crystal, symmetry, theory, result
ZnRh4Ni5, C2/m, r2SCAN meta-GGA, mean Bader charge on nickel atoms 0.14 e; mean Bader charge on rhodium atoms -0.28 e; mean Bader charge on zinc atoms 0.42 e
GdScO3, P63/mmc, r2SCAN meta-GGA, mean Bader charge on gadolinium atoms 2.16 e; mean Bader charge on scandium atoms 2.07 e; mean Bader charge on oxygen atoms -1.41 e
CdTl2Rb2F6, C2/m, r2SCAN meta-GGA, mean Bader charge on rubidium atoms 0.89 e; mean Bader charge on thallium atoms 0.83 e; mean Bader charge on cadmium atoms 1.46 e; mean Bader charge on fluorine atoms -0.82 e
BaLaNi10, Pmmm, r2SCAN meta-GGA, mean Bader charge on barium atoms 1.10 e; mean Bader charge on lanthanum atoms 1.45 e; mean Bader charge on nickel atoms -0.25 e
InHg2AgSe4, Cm, r2SCAN+rVV10, mean Bader charge on silver atoms 0.32 e; mean Bader charge on mercury atoms 0.42 e; mean Bader charge on indium atoms 1.13 e; mean Bader charge on selenium atoms -0.58 e
Sn2Pd3Te2, P2_1/c, r2SCAN meta-GGA, mean Bader charge on palladium atoms -0.39 e; mean Bader charge on tin atoms 0.67 e; mean Bader charge on tellurium atoms -0.09 e
La4CuTe3, P2/c, r2SCAN+rVV10, mean Bader charge on lanthanum atoms 1.46 e; mean Bader charge on copper atoms -1.65 e; mean Bader charge on tellurium atoms -1.40 e
PtNi2Zr, P4/mmm, r2SCAN meta-GGA, mean Bader charge on zirconium atoms 1.74 e; mean Bader charge on nickel atoms -0.28 e; mean Bader charge on platinum atoms -1.18 e
AlZnAg, P3m1, r2SCAN meta-GGA, mean Bader charge on silver atoms -0.44 e; mean Bader charge on zinc atoms 0.09 e; mean Bader charge on aluminum atoms 0.35 e
WMo3Se4S4, P3m1, r2SCAN+rVV10, mean Bader charge on tungsten atoms 1.48 e; mean Bader charge on molybdenum atoms 1.13 e; mean Bader charge on selenium atoms -0.51 e; mean Bader charge on sulfur atoms -0.71 e
Na2B2S7, C2/c, r2SCAN meta-GGA, mean Bader charge on sodium atoms 0.89 e; mean Bader charge on boron atoms 1.66 e; mean Bader charge on sulfur atoms -0.73 e
InNH3F3, Aem2, r2SCAN+rVV10, mean Bader charge on indium atoms 2.15 e; mean Bader charge on nitrogen atoms -1.21 e; mean Bader charge on hydrogen atoms 0.47 e; mean Bader charge on fluorine atoms -0.78 e
Pt8MgCa3, R3m, r2SCAN meta-GGA, mean Bader charge on calcium atoms 1.42 e; mean Bader charge on magnesium atoms 1.61 e; mean Bader charge on platinum atoms -0.73 e
SnLiNa2Br6, R3, r2SCAN+rVV10, mean Bader charge on sodium atoms 0.87 e; mean Bader charge on lithium atoms 0.91 e; mean Bader charge on tin atoms 1.43 e; mean Bader charge on bromine atoms -0.68 e
SnPt4Y2Si3, P-4m2, r2SCAN meta-GGA, mean Bader charge on yttrium atoms 1.83 e; mean Bader charge on platinum atoms -1.61 e; mean Bader charge on tin atoms 0.66 e; mean Bader charge on silicon atoms 0.71 e
Ga2ZnTi, P4/mmm, r2SCAN meta-GGA, mean Bader charge on titanium atoms 1.19 e; mean Bader charge on zinc atoms -0.27 e; mean Bader charge on gallium atoms -0.46 e